First-principles data

Cu on the vanadium site in alpha-V<sub>2</sub>O<sub>5</sub> (1-in-8 replacement) was studied in HSE06 (remark: doubtful), where its theoretical largest eigenvalue gap in the neighborhood of the Fermi level equals 1.783 eV. When undoped V2O5 (Pmmn) is measured, the band gap is 2.1 eV.
Zn on the Ni site (4-fold site) in Ni<sub>5</sub>B<sub>3</sub> (No. 69) (1-in-20 replacement) was studied in BEEF-vdW (remark: doubtful: it includes the strain energy of another functional's geometry), where its substitutional energy equals 1.19 eV.
Within r2SCAN, Au substituting for Fe (site 1 of 4) in Nb3CrFe8 (Cm) (1 in 24) (remark: doubtful) is found to have a density of electronic states g(E) within roughly 0.4 eV on either side of the Fermi level of 0.912 states/eV per atom, a spin polarisation near the Fermi level of 7.63 %, a net spin magnetization integrated over the cell of 15.9 Bohr magnetons and a highest spin magnetic moment among all atomic sites of 3.280 Bohr magnetons.
Within HSE06, the neutral Cs self-interstitial in Cs<sub>2</sub>KMoF<sub>6</sub> (No. 225) (relative to the pure elements, supercell of 30 atoms) (remark: doubtful: it includes the strain energy of another functional's geometry) is found to have a formation energy of 5.32 eV.
Cu<sub>2</sub>PSe<sub>4</sub> (No. 121) was studied in LDA (remark: doubtful: it includes the strain energy of another functional's geometry), where its formation energy from the elements equals -0.09 eV/atom.
A neutral vacant F site in Li<sub>2</sub>WF<sub>6</sub> (No. 162) (relative to the pure elements, supercell of 27 atoms) was studied in SCAN+rVV10 (remark: doubtful: it includes the strain energy of another functional's geometry), where its formation energy equals 6.10 eV.
Within HSE06, Y<sub>3</sub>Ru<sub>2</sub>Ni (101) (No. 123) (9.6 Å thick) is found to have a workfunction of 3.07 eV.
Zn on the Hg site (site 1 of 4) in Cd<sub>3</sub>Hg<sub>4</sub>Te<sub>7</sub> (No. 8) (1-in-8 replacement) was studied in r2SCANh, where its theoretical largest eigenvalue gap in the neighborhood of the Fermi level equals 0.755 eV and its theoretical HOMO-LUMO gap equals 0.755 eV.
Within PBEsol, Ba<sub>3</sub>SrO<sub>3</sub> (No. 160) is found to have a polycrystalline shear modulus in the Voigt-Reuss-Hill approximation of 11.14 GPa, a Young's modulus (Voigt–Reuss–Hill average) of 30.34 GPa, an ω<sub>max</sub>(Γ) of the simulation cell of 346.1 cm-1, an E<sub>mix</sub> (ref. Ba<sub>4</sub>O<sub>3</sub> and Sr<sub>4</sub>O<sub>3</sub>, both P-43m) of 6.192 meV atom⁻¹, a ν<sub>VRH</sub> of 0.362 and a polycrystalline longitudinal elastic wave velocity v<sub>l</sub> of 3.411 km/s.
Within G0W0+BSE, MgGa<sub>2</sub>O<sub>4</sub> (No. 160) is found to have a BSE refractive index at 589 nm of 1.899. Experimentally, MgGa2O4 (spinel, Fd-3m) has a refractive index of 2 (single crystal, at 300 nm, ellipsometry).
Within HSE06, Hf<sub>2</sub>Zr<sub>5</sub>MoC<sub>4</sub>N<sub>4</sub> (No. 42) (short dopant–dopant distance) (remark: doubtful: it includes the strain energy of another functional's geometry) is found to have a pair association energy (negative favors association) of 0.442 eV.
Within sX-LDA, the (001) surface of KICl2 (C2/c) (13.0 Å film) (remark: doubtful: it includes the strain energy of another functional's geometry) is found to have a specific surface energy of 0.09 J/m2.
Within r2SCAN, HgZn<sub>2</sub>SeTe<sub>2</sub> (No. 156) is found to have a lattice constant a of 4.328 Å and a cell length c of 21.26 Å.
Neutral Te on the S site (site 2 of 7) in W<sub>3</sub>VS<sub>7</sub>Te (No. 156) (supercell of 36 atoms) was studied in PBEsol+DMFT, where its maximum PM-phase persistent d-shell moment equals 0.730 Bohr magnetons and its maximum instantaneous local moment of a d shell equals 1.958 Bohr magnetons.
Within PBEsol, Mg<sub>4</sub>PdBi (001) (No. 15) (10.5 Å thick) is found to have a specific surface energy of 0.85 J/m2.
Within HSE06, a neutral vacant P site (site 5 of 7) in In<sub>2</sub>Ga<sub>2</sub>Al<sub>3</sub>P<sub>7</sub> (No. 160) (supercell of 42 atoms) is found to have a theoretical largest eigenvalue gap in the neighborhood of the Fermi level of 0.864 eV and a theoretical HOMO-LUMO gap of 0.000 eV.
A neutral vacant Ni site in YbNi<sub>4</sub>P<sub>2</sub> (No. 136) (relative to the pure elements, supercell of 28 atoms) was studied in r2SCAN-L (remark: doubtful: it includes the strain energy of another functional's geometry), where its formation energy equals 1.33 eV.
Within PBEsol, the neutral Cd self-interstitial in Cd<sub>5</sub>HgSSe<sub>5</sub> (No. 146) (relative to the pure elements, supercell of 24 atoms) is found to have a formation energy of 0.64 eV.
Within r2SCAN, a neutral vacant Nb site (next to 4 C and 2 N) in Ti<sub>2</sub>Nb<sub>2</sub>CN<sub>3</sub> (No. 99) (supercell of 32 atoms) is found to have a mean outward NN displacement Δr around the defect of 0.009 Å and a largest atomic shift in the host crystal of 0.097 Å.
Within HSE06, CsH (10-10) (No. 194) (11.2 Å thick) is found to have a theoretical smallest direct gap of 2.337 eV. When CsH (Fm-3m) is measured, the band gap is 4.4 eV (at zero pressure).
F substituting for O (2-fold site) in CuSO3 (C2/m) (1 in 18) was studied in rVV10, where its net spin magnetization integrated over the cell equals 1.008 Bohr magnetons and its highest spin magnetic moment among all atomic sites equals 0.465 Bohr magnetons.
Within r2SCAN, BaSr<sub>2</sub>Fe<sub>2</sub>PbO<sub>9</sub> (No. 164) (remark: doubtful: the cell and its end members may not have kept one structure) is found to have an E<sub>mix</sub> (ref. Ba<sub>3</sub>Fe<sub>2</sub>PbO<sub>9</sub> and Sr<sub>3</sub>Fe<sub>2</sub>PbO<sub>9</sub>, both P-3m1) of 8.412 meV atom⁻¹.
F on the O site in CaO (No. 194) (1-in-16 replacement) was studied in r2SCAN, where its lattice constant a equals 4.011 Å, its cell length c equals 4.769 Å, its avg. dopant–NN distance (5 neighbors) equals 2.440 Å and its volume change per atom equals 1.482 %.
Ca3Pt3Ni2PdGe6 (F222) was studied in r2SCAN, where its density of electronic states g(E) within roughly 0.4 eV on either side of the Fermi level equals 0.514 states/eV per atom and its E<sub>mix</sub> (ref. CaPtPdGe<sub>2</sub> and CaPtNiGe<sub>2</sub>, both I-4m2) equals -7.55 meV atom⁻¹.
A (100) film of MgZrSb (about 11 Å thick (on the ordered crystal's own axes)) was studied in LDA, where its workfunction equals 4.11 eV.
Within HSE06, BaPdGe<sub>2</sub> (11-20) (No. 166) (4.3 Å thick) is found to have a workfunction of 2.91 eV.
NaH<sub>3</sub>ZnO<sub>3</sub> (100) (No. 106) (10.7 Å thick) was studied in r2SCAN, where its theoretical energy band gap equals 3.25 eV.
Within LDA+U, Rb<sub>2</sub>VF<sub>2</sub>Cl<sub>4</sub> (No. 12) (remark: doubtful) is found to have a hole eff. mass (directional harmonic avg.) of 3.986 m0.
A neutral vacant Mo site (site 3 of 3) in V<sub>3</sub>Mo<sub>5</sub>N<sub>8</sub> (No. 164) (supercell of 32 atoms) was studied in r2SCAN+SOC, where its density of electronic states g(E) within roughly 0.4 eV on either side of the Fermi level equals 0.465 states/eV per atom.
Ag2Al7 (P-31m) was studied in EAM (force field), where its lowest zone-centre optic mode frequency (negative when imaginary) equals 81.57 cm-1.
Ti<sub>2</sub>V<sub>2</sub>CN<sub>3</sub> (11-20) (No. 166) (4.4 Å thick) was studied in r2SCAN, where its workfunction equals 3.79 eV.
Within mTASK, ordered In<sub>0.8</sub>Ga<sub>0.2</sub>As<sub>0.4</sub>Sb<sub>0.6</sub> (100) (No. 44) (8.9 Å thick) is found to have an electron affinity (EA) of 3.37 eV.